Calculated properties

Q: What does r2SCAN+rVV10 give for TaBa2Se2S2 (I4/mmm)?
A: The logarithmic derivative of the magnetic moment with respect to volume is 1.30 and the K is 64.0 GPa.

Task: estimate the r2SCAN result for CuCa5 (Pmma).
Answer: logarithmic derivative of the magnetic moment with respect to volume -0.40 and K 19.9 GPa

Task: estimate the r2SCAN result for InMn5Ti6 (Immm).
Answer: logarithmic derivative of the magnetic moment with respect to volume 1.88 and K 76.8 GPa

Q: What does r2SCAN give for IrZrSr2O6 (P2_1/c)?
A: The logarithmic derivative of the magnetic moment with respect to volume is 0.15 and the K is 178 GPa.

Q: What does r2SCAN give for Y3CrAl3Sn2 (P-62m)?
A: The logarithmic derivative of the magnetic moment with respect to volume is 0.68 and the K is 75.5 GPa.

Q: What does r2SCAN give for Mn2Gd3C6 (P6_3/m)?
A: The logarithmic derivative of the magnetic moment with respect to volume is 0.43 and the K is 132 GPa.

Task: estimate the r2SCAN+U result for PtCoO4 (Fdd2).
Answer: logarithmic derivative of the magnetic moment with respect to volume 2.76 and K 192 GPa

Task: estimate the r2SCAN result for InZn2Sr3Ba3 (P-62m).
Answer: logarithmic derivative of the magnetic moment with respect to volume 0.19 and K 18.2 GPa

Task: estimate the r2SCAN+rVV10 result for VCoTe2 (P2_1/c).
Answer: logarithmic derivative of the magnetic moment with respect to volume 0.77 and K 27.4 GPa

Task: estimate the r2SCAN result for Rh3Fe (I4/mmm).
Answer: logarithmic derivative of the magnetic moment with respect to volume 0.77 and K 243 GPa

Task: estimate the r2SCAN result for CrPd2Cu (P4/mmm).
Answer: logarithmic derivative of the magnetic moment with respect to volume 0.47 and K 158 GPa

Task: estimate the r2SCAN+U result for Rh4Co3CaO12 (Im-3).
Answer: logarithmic derivative of the magnetic moment with respect to volume 0.83 and K 233 GPa

Task: estimate the r2SCAN result for Cr2PdAg2S6 (C2/m).
Answer: logarithmic derivative of the magnetic moment with respect to volume 0.11 and K 28.3 GPa

Task: estimate the r2SCAN+rVV10 result for YMgSb2 (P4/nmm).
Answer: logarithmic derivative of the magnetic moment with respect to volume -0.01 and K 59.2 GPa

Q: What does r2SCAN give for MoV3S6 (P6_322)?
A: The logarithmic derivative of the magnetic moment with respect to volume is 9.03 and the K is 91.3 GPa.

Q: What does r2SCAN give for Ru2BiLaO7 (Imma)?
A: The logarithmic derivative of the magnetic moment with respect to volume is 0.88 and the K is 190 GPa.